Computed values

| Compound | System | Functional | Remark | Molecular adsorption energy (negative if bound) [eV] |
|---|---|---|---|---|
| SiOCH model surface of methylated a-SiO2 (2.8 Si-CH3/nm², 1.4 OH/nm²) | RuO4 adsorbed on a full inhibitor layer of (dimethylamino)trimethylsilane (bound by SiMe3(NMe2) + H* → SiC3H9* + C2H7N; 0.7 per nm²), 1.45 nm² supercell | rev-vdW-DF2//r2SCAN+rVV10 | not checked against measurements; one patch of a glass that a learned potential made; the slab may have a lower form | -0.47 |
| clean W(110) surface | methoxo(methyl)bis(methylcyclopentadienyl)hafnium adsorbed on a full inhibitor layer of aniline (bound by aniline → C6H6N* + ½ H2; 2.0 per nm²), 1.48 nm² supercell | rev-vdW-DF2//r2SCAN+rVV10 | not checked against measurements | -0.93 |
| clean Ru(0001) surface | butanoic acid adsorbed, 1.01 nm² supercell | optB88-vdW//r2SCAN+rVV10 | not checked against measurements | -1.12 |
| amorphous Si3N4 with 4.3 F and 4.3 NH per nm² | tricarbonyl(trimethylenemethane)ruthenium adsorbed, 1.16 nm² cell | rev-vdW-DF2//r2SCAN+rVV10 | not checked against measurements; one patch of a glass that a learned potential made; the slab has a lower form | -0.59 |